DFT results

compound & system & method & remark & energy change on structural relaxation of the cation after vertical ionization [eV] \\
\hline
gaseous Mo(cod) & name: (1,5-cyclooctadiene)molybdenum & ωB97M-V//ωB97X-D3(BJ) & a ground state's spin is unsure & -0.17 \\
gaseous PCl2(NCO) & name: dichloro(isocyanato)phosphine & ωB97M-V//ωB97X-D3(BJ) & - & -0.67 \\
gaseous As(tBu)Cl2 & name: (tert-butyl)dichloroarsine & ωB97M-V//ωB97X-D3(BJ) & - & -0.49 \\
gaseous C(OH)2 & name: dihydroxocarbon & ωB97M-V//ωB97X-D3(BJ) & - & -0.79 \\